Calculated properties

formula; system; method; remark; result
polar dissociation of an isolated TaBr5 molecule to TaBr4⁺ and Br⁻ by electron impact; -; PBE0-D3(BJ)//ωB97X-D3(BJ); not checked against measurements; thermochemical threshold at 0 K 6.50 eV
hydrogenated amorphous silicon carbide (SiC:H) with 42% H (modelled as Si40C44H60); one NO molecule, at one cell's lowest site, centred 2.46 Å from the nearest atom of the undisturbed glass, closest contact O to H 2.46 Å; rev-vdW-DF2 on r²SCAN+rVV10 geometries; "not checked against measurements; the glass is a bond-switching model; the search can miss sites where the gas takes an electron or reacts"; incorporation energy relative to the isolated gas species (negative if bound) -0.28 eV
Mo monomer on Ru(0001) with a quarter of the first-layer atoms replaced by Pt; -; PBEsol; "the same calculation in r2SCAN+rVV10 missed its lab check on metal adatoms; the added element's arrangement is assumed"; ΔE_ads from the free atom (negative = exothermic) -6.006 eV
pristine Mo(110); "reaction Ru(EtCp)2 → C14H17Ru* + H* (by C-H scission; Ru(EtCp)2 = bis(ethylcyclopentadienyl)ruthenium) at a full inhibitor layer of pyridine (bound by pyridine → C5H4N* + ½ H2; 4.6 per nm²), 1.54 nm² cell, gas at 10 Pa"; transition-state theory on rev-vdW-DF2//r²SCAN+rVV10; "not checked against measurements; assumes that the H is carried off; the inhibitors move aside, over an unknown barrier; with estimated vibrations"; "log10 of the net rate per site in s⁻¹ at 150 °C, ignoring competing reactions -13.9; log10 of the net rate per site in s⁻¹ at 250 °C, ignoring competing reactions -11.6; log10 of the net rate per site in s⁻¹ at 350 °C, ignoring competing reactions -9.9"
amorphous Ga-Zn oxide (Ga:Zn = 1:2); O atom (bonded to 3 Zn at 1.87 to 1.91 Å), defect-free, quenched sample 1; LAK on r²SCAN geometries; "such values missed their lab check; a learned potential made the glass"; oxygen-17 quadrupolar coupling C_Q 4.63 MHz
methylated amorphous SiO2 as a model for SiOCH, with 2.8 Si–CH3 nm⁻² and 1.4 OH nm⁻²; phenol adsorbed, 1.45 nm² cell; transition-state theory on HSE06-D3(BJ)//r²SCAN+rVV10; "not checked against measurements; one patch of a glass that a learned potential made; the slab may have a lower form"; "Arrhenius parameter E_a of molecular desorption at 250 °C 0.82 eV; lg(k_des/s⁻¹), molecular desorption, T = 150 °C 7.7; lg(k_des/s⁻¹), molecular desorption, T = 250 °C 9.6; lg(k_des/s⁻¹), molecular desorption, T = 350 °C 10.8; lg(k_des/s⁻¹), molecular desorption, T = 450 °C 11.7"
gas-phase reaction CoCp(CO)(PH3) → CoCp(CO) + PH3; -; r²SCAN-D4//PBE0-D3(BJ); this method missed its lab check; bond-breaking enthalpy at 298 K 126.7 kJ/mol
Si(100)(2×1)-H, one H atop each dimer atom; etch step H2O2(g) → H2O (near the surface, with no covalent bond to it) + O (on its neighbour Si and a further Si), with the surface's Si-Si parted (the first reaction of H2O2 near the Si-Si back bond of (*Si)2(*SiH)SiH), 1.18 nm² cell; transition-state theory on HSE06-D3(BJ)//r²SCAN+rVV10; "r2SCAN+rVV10 missed its lab check on barriers; another bond may react more easily"; "log10 r (r in s⁻¹ per free site) from the gas phase at 1 Torr, 25 °C -12.8; log10 r (r in s⁻¹ per free site) from the gas phase at 1 Torr, 250 °C -6.4; log10 r (r in s⁻¹ per free site) from the gas phase at 1 Torr, 600 °C -2.8; base-10 logarithm of the forward rate constant in s⁻¹ at 25 °C, with the adsorbed state as the initial state -6.5; base-10 logarithm of the forward rate constant in s⁻¹ at 250 °C, with the adsorbed state as the initial state 1.4; base-10 logarithm of the forward rate constant in s⁻¹ at 600 °C, with the adsorbed state as the initial state 5.6"